When K2CrOF5 in Cmcm is calculated with r²SCAN, the largest spin moment on one atom is 0.940 μB.